Calculated properties

[r2SCAN+rVV10] C20H16 [P-1]: hole mass (at 7° from b) = 1.4 m_e, hole mass (at 18° from the normal to the bc plane) = 12 m_e
[DFT (r2SCAN)] BaH2 [P6_3/mmc]: hole mass (in the ab plane) = 0.29 m_e, hole mass (along c) = 3.9 m_e
[r2SCAN+rVV10] Tl2HoInI6 [R3]: hole mass (in the ab plane) = 0.66 m_e, hole mass (along c) = 2.4 m_e
[r2SCAN+rVV10] Bi2MnTe4 [R-3m]: hole mass (in the ab plane) = 0.66 m_e, hole mass (along c) = 0.63 m_e
[DFT (r2SCAN)] NH4LiBeF4 [Pna2_1]: hole mass (along a) = 7.6 m_e
[DFT (r2SCAN)] K3Al2(AsO4)3 [Pna2_1]: hole mass (along c) = 25 m_e
[r2SCAN+U+rVV10] KNiIrBr6 [P312]: hole mass (in the ab plane) = 6.2 m_e, hole mass (along c) = 4.2 m_e
[r2SCAN+U+rVV10] Fe3(O2)4(PO4)2 [P-1]: hole mass (along a) = 11 m_e
[r2SCAN+U+rVV10] C7H11NNiO8 [P-1]: hole mass (at 6° from b) = 16 m_e
[DFT (r2SCAN)] BaTiNb2O8 [C2/m]: hole mass (along b) = 1.4 m_e, hole mass (at 3° from c) = 7.7 m_e, hole mass (at 3° from the normal to the bc plane) = 12 m_e
[r2SCAN+rVV10] Tl2MgCdBr6 [R-3]: hole mass (in the ab plane) = 1.5 m_e, hole mass (along c) = 2.2 m_e
[r2SCAN+rVV10] TlBaBr3 [Cmcm]: hole mass (along a) = 1.6 m_e, hole mass (along c) = 2.4 m_e, hole mass (along b) = 2.5 m_e
[DFT (r2SCAN)] RhSF [P2_1/c]: hole mass (along b) = 1.6 m_e, hole mass (along c) = 2.2 m_e, hole mass (normal to the bc plane) = 15 m_e
[r2SCAN+rVV10] KTlAgBr6 [C2]: hole mass (along b) = 2.6 m_e, hole mass (at 3° from c) = 12 m_e, hole mass (at 3° from the normal to the bc plane) = 26 m_e
[DFT (r2SCAN)] CaUO4 [R-3m]: hole mass (in the ab plane) = 1.8 m_e, hole mass (along c) = 4.4 m_e
[DFT (r2SCAN)] BaGeReO6 [P312]: hole mass (in the ab plane) = 2.4 m_e, hole mass (along c) = 13 m_e
[DFT (r2SCAN)] Cs5OsO6 [C2/m]: hole mass (along b) = 16 m_e, hole mass (at 11° from [101]) = 18 m_e, hole mass (at 13° from [10−1]) = 20 m_e
[r2SCAN+rVV10] SbTeI [C2/m]: hole mass (at 12° from the normal to the bc plane) = 0.66 m_e, hole mass (along b) = 0.75 m_e, hole mass (at 12° from c) = 1.2 m_e
[DFT (r2SCAN)] Sr3Ce2HfN6 [C2/m]: hole mass (at 17° from a) = 1.1 m_e, hole mass (along b) = 1.6 m_e, hole mass (at 17° from the normal to the ab plane) = 2.5 m_e
[r2SCAN+U] Na2InMoF8 [Cmmm]: hole mass (along a) = 8.5 m_e, hole mass (along b) = 17 m_e
[r2SCAN+U] BaMo2O2(P2O7)2 [P21/c]: hole mass (along c) = 21 m_e
[DFT (r2SCAN)] moëloite (Pb6Sb6S17): hole mass (along c) = 2.9 m_e, hole mass (along a) = 4.2 m_e
[DFT (r2SCAN)] ScCmSe3 [Cmcm]: hole mass (along c) = 0.26 m_e, hole mass (along a) = 0.94 m_e, hole mass (along b) = 1.1 m_e
[r2SCAN+U] triplite-type Co2(PO4)F: hole mass (at 12° from a) = 6.7 m_e, hole mass (along b) = 8.8 m_e, hole mass (at 12° from the normal to the ab plane) = 12 m_e
[DFT (r2SCAN)] KZn4(BO3)3 [P2/c]: hole mass (at 2° from the normal to the bc plane) = 2.3 m_e, hole mass (along b) = 3.9 m_e, hole mass (at 2° from c) = 19 m_e
[DFT (r2SCAN)] NaBaPaO4 [Imma]: hole mass (along a) = 5.9 m_e, hole mass (along c) = 20 m_e, hole mass (along b) = 21 m_e
[r2SCAN+rVV10] C10H15Br2N3Zn [P-1]: hole mass (at 12° from the normal to the bc plane) = 2.9 m_e, hole mass (at 11° from the normal to the ab plane) = 5.2 m_e, hole mass (at 12° from b) = 15 m_e
[r2SCAN+rVV10] CsUTe2 [P6_3/mmc]: hole mass (in the ab plane) = 1.5 m_e
[r2SCAN+rVV10] Cs6O2Te [P31m]: hole mass (in the ab plane) = 11 m_e, hole mass (along c) = 3.1 m_e
[r2SCAN+rVV10] Na2PmYTe4 [P2/m]: hole mass (along a) = 0.40 m_e, hole mass (along b) = 0.42 m_e, hole mass (normal to the ab plane) = 2.1 m_e
[r2SCAN+U] ZrVO4 [I4_1/a]: hole mass (in the ab plane) = 5.0 m_e, hole mass (along c) = 1.2 m_e
[r2SCAN+rVV10] Au2Se3 [C2/c]: hole mass (at 10° from c) = 0.57 m_e, hole mass (along b) = 1.2 m_e, hole mass (at 10° from the normal to the bc plane) = 3.2 m_e